First-principles data

BaFePO5H (space group P2_12_12_1, orthorhombic) | HSE06 | size of the largest magnetic moment inside any iron atomic sphere: 3.36 Bohr magnetons
Ra2CuHgO4 (space group P4/mmm) | r²SCAN shifted to the HSE06 gap | refractive index extrapolated to infinite wavelength: 2.18 | electronic contribution to the dielectric constant: 4.77 | refractive index at a wavelength of 589 nm: 2.42 | double refraction at long wavelengths: 0.047 | birefringence (λ = 589 nm): 0.278 | absorption threshold for vertical transitions at α = 1 μm⁻¹: 2.73 eV
Ba6Bi2SbAt3 (space group C2/m) | r²SCAN+rVV10 | energy above the hull (EAH): 0.0 meV atom⁻¹ | mass density: 5.84 g/cm^3 | SOC-corrected formation energy: -1.459 eV/atom
PaCr2ZnO8 (space group F222, orthorhombic) | r²SCAN+U | volume per atom: 12 A^3/atom
Cu2FeAlO4 (space group P-3m1) | r²SCAN+U shifted to the HSE06 gap | calculated absorption threshold measured from the band-gap energy: 0.16 eV | absorption threshold for vertical transitions at α = 10 μm⁻¹: 2.11 eV | 589 nm absorption coefficient due to k-conserving transitions: 9.8 per μm | photovoltaic efficiency limit of a 0.5 μm film from direct optical transitions: 22.2 %
AlZrGe (space group Cmcm, orthorhombic) | r2SCAN | ΔHf: -0.6 eV/atom
CoZrSc2 (space group Cmcm, orthorhombic) | r2SCAN | volume per atom: 20 A^3/atom
EuSrTe2 (space group R-3m, rhombohedral) | r²SCAN+rVV10 | 5d-projected electron count per Eu site in the occupied bands: 1.4 | 4f-projected electron count per Eu site in the occupied bands: 7.0 | band center ε_4f − EF of occupied Eu states: -0.19 eV | 5s-projected electron count per Te site in the occupied bands: 1.7 | band center ε_5s − EF of occupied Te states: -11.54 eV | 5p-projected electron count per Te site in the occupied bands: 5.0